First-principles data

In6P3AsSb2 (space group Pm), Si substituting for P (site 2 of 3), 1 in 6 / SOGGA / ΔE$_{sub}$: 1.14 eV
ZrMnGa$_5$ (space group P4/mmm), neutral Mn vacancy, vs. pure elements, 28 atoms/cell / BEEF-vdW (remark: doubtful: it includes the strain energy of another functional's geometry) / defect formation enthalpy ΔH$_f$: 0.00 eV
Al$_2$Ga$_3$NP$_4$ (space group C2) / hybrid DFT (HSE06) / mean Al NN distance: 1.916 Å / mean Ga NN distance: 2.131 Å
WSSe (space group Pmma), neutral W vacancy (next to 4 S and 2 Se), vs. pure elements, 24 atoms/cell / vdW-DF3-opt1 (remark: doubtful: it includes the strain energy of another functional's geometry) / defect formation enthalpy ΔH$_f$: 5.62 eV
SrAg$_5$Al$_7$ (space group Imm2) / hybrid DFT (HSE06) / DOS near E$_F$ (about ±0.4 eV): 0.215 states/eV per atom
Bi$_2$S$_3$ (space group P-1), neutral Bi vacancy (site 3 of 3), supercell of 30 atoms / hybrid DFT (HSE06) (remark: doubtful) / M$_{tot}$ per cell: 0.000 μB / highest spin magnetic moment among all atomic sites: 0.000 μB
SrCu$_2$O$_2$ (space group I4$_1$/amd) / AM05 / theoretical electronic band gap: 1.81 eV [expt.: band gap = 3.3 eV (tetragonal, direct)]
Ca$_2$MoN$_3$ (space group P-1) / MACE-MPA-0+D3(BJ) (machine-learned potential) / K$_0$: 85 GPa
PbTe2 (space group I4/mcm), (100) surface, 6.9 Å film / DFT-PBEsol / DOS near E$_F$ (about ±0.2 eV): 0.315 states/eV per atom
Ti$_2$Rh (space group I4/mmm), Fe incorporated on the Ti sublattice, sublattice concentration 1/18 / DFT-PBEsol / ΔE$_{sub}$: 1.23 eV
SrPt$_2$SnAs (space group P2$_1$/m), (010) surface plane, film thickness 4.5 Å / rMS-RPBEl / specific surface energy: 0.63 J/m2
Sn2STe (space group Pmc21), (010) surface, 4.6 Å film / HISS / E$_{vac}$ − E$_{VBM}$: 5.82 eV